DFT results

O-covered V(110) under a strain of -2% by r²SCAN → O adsorption energy at 1/4 ML -5.44 eV, O adsorption energy from 1/4 to 1/2 ML -4.71 eV, O adsorption energy from 1/2 to 1 ML -3.57 eV, change in work function at 1/4 ML -0.21 eV, upright O vibration at 1/4 ML 528 cm⁻¹